Computed values

Measurements on unstrained La2O3 (P-3m1) find an electronic permittivity of 4 (from refractive index squared). Measurements on unstrained La2O3 (phase not stated) find a refractive index of 1.88 (at 525 nm, approximate, for 500-550 nm). PBEsol predicts that C-type La$_{2}$O$_{3}$ (ε$_{biax}$ = +1.6% in the (111) plane) has a lowest optical-branch frequency at the BZ center (negative for an imaginary mode) of 76.58 1/cm, an orientationally averaged electronic relative permittivity ε$_{r}$,∞ of 4.324, a polarization-averaged long-wavelength refractive index of 2.079 and a birefringence n$_{∥}$ − n$_{⊥}$ relative to the optic axis of 0.011. GFN1-xTB (tight binding) predicts that monoclinic ordered AlP$_{0.75}$As$_{0.25}$ [Cm, monoclinic] has a lowest optical-branch frequency at the BZ center (negative for an imaginary mode) of 72.85 1/cm. PBE predicts that tetragonal GaKSe$_{2}$ [I-42d, tetragonal] has a lowest optical-branch frequency at the BZ center (negative for an imaginary mode) of 43.44 1/cm. PBE predicts that SrCdPCl [Pmm2] has a lowest optical-branch frequency at the BZ center (negative for an imaginary mode) of 34.00 1/cm. PBE gives trigonal Al$_{2}$YN$_{3}$ [P-3m1, trigonal] a lowest optical-branch frequency at the BZ center (negative for an imaginary mode) of 132.8 1/cm, an orientationally averaged electronic relative permittivity ε$_{r}$,∞ of 7.622 and a polarization-averaged long-wavelength refractive index of 2.761. PET-MAD-S 1.6+D3(BJ) (machine-learned potential) gives rhombohedral perovskite LaGaO$_{3}$ (ε$_{biax}$ = +1.2% in the (0001) plane) a lowest optical-branch frequency at the BZ center (negative for an imaginary mode) of 13.19 1/cm. rigid-ion Morse (force field) predicts that orthorhombic ordered Sn$_{0.5}$Si$_{0.5}$O$_{2}$ [Cmmm, orthorhombic] (ε$_{biax}$ = -3% in the (100) plane) has a lowest optical-branch frequency at the BZ center (negative for an imaginary mode) of -39.05 1/cm. SevenNet-l3i5 (machine-learned potential) gives Zn2HfGeO6 [R3] a lowest optical-branch frequency at the BZ center (negative for an imaginary mode) of 74.64 1/cm. SevenNet-0 (machine-learned potential) gives orthorhombic SiWO$_{4}$ [Cmmm, orthorhombic] a lowest optical-branch frequency at the BZ center (negative for an imaginary mode) of 68.37 1/cm. SevenNet-l3i5 (machine-learned potential) gives YInP2 [P4/mmm] a lowest optical-branch frequency at the BZ center (negative for an imaginary mode) of 20.32 1/cm. PBEsol predicts that cubic Pb$_{3}$Eu [Pm-3m, cubic] (remark: not the ground state) has a lowest optical-branch frequency at the BZ center (negative for an imaginary mode) of 45.23 1/cm. PBE+D3(BJ) predicts that hexagonal WS$_{2}$ [P6$_{3}$/mmc, hexagonal] (uniaxial strain ε = +3% along [1-100]) has a lowest optical-branch frequency at the BZ center (negative for an imaginary mode) of 28.22 1/cm. PBEsol+D3(BJ) predicts that tetragonal CuNaSe [P4/nmm, tetragonal] (uniaxial strain ε = +2.4% along [110]) has a lowest optical-branch frequency at the BZ center (negative for an imaginary mode) of 55.75 1/cm. PET-OMat-S+D3(BJ) (machine-learned potential) gives beta-MgCl$_{2}$ ((0001)-plane biaxial strain: +1.5%, cell clamped out of plane) a lowest optical-branch frequency at the BZ center (negative for an imaginary mode) of 155.4 1/cm. PET-OMat-S (machine-learned potential) gives orthorhombic Al$_{4}$NiPt$_{2}$Co [Amm2, orthorhombic] a lowest optical-branch frequency at the BZ center (negative for an imaginary mode) of 46.84 1/cm. PBE+D3(BJ) gives rhombohedral ordered In$_{0.5}$Ga$_{0.5}$S$_{0.5}$Se$_{0.5}$ [R3m, rhombohedral] (ε$_{biax}$ = +0.8% in the (0001) plane) a lowest optical-branch frequency at the BZ center (negative for an imaginary mode) of 50.64 1/cm.